Calculated properties

HSE06 + SOC gives the interface of In0.9375Ga0.0625As with In0.5Al0.5As0.25P0.75, coherently strained to (001)-oriented In0.625Al0.375As a conduction band offset Ec(In0.5Al0.5As0.25P0.75) − Ec(In0.9375Ga0.0625As) of 0.898 eV, a valence band offset Ev(In0.9375Ga0.0625As) − Ev(In0.5Al0.5As0.25P0.75) of 0.511 eV, a calculated energy gap of In0.9375Ga0.0625As of 0.341 eV and a calculated energy gap of In0.5Al0.5As0.25P0.75 of 1.75 eV.
r2SCAN+rVV10 with HSE06 band edges gives V(110) on YAlO3(100) (orthorhombic perovskite structure) an electron injection barrier of 2.47 eV.
DFT-r2SCAN predicts that tetragonal Co3Fe2B2 (I4_1/amd) (remark: the magnetic order is undecided) has a net spin moment of 1.48 μB per atom.
r2SCAN+rVV10 predicts that carbon(110) (Fd-3m)/ScNiBi(110) (F-43m) has a d_min (film–substrate) of 2.09 Å.
r2SCAN+rVV10 gives Pt(001) on Sr-ended SrHfO3(101) (orthorhombic perovskite structure) an interlayer distance at the interface of 2.41 Å.
r2SCAN+rVV10 gives platinum(111)/rock salt-type magnesium oxide (001) an interlayer distance at the interface of 2.54 Å.
r2SCAN+rVV10 gives Fm-3m Pd(111) on P-1 In4Sn3O12(001) a d_min (film–substrate) of 2.05 Å and a dipole-induced potential shift at the interface of -0.303 eV.
DFT-r2SCAN predicts that L12 Co3Ta (Pm-3m) has a modulus of elasticity in shear of 91 GPa and an elastic modulus of 244 GPa.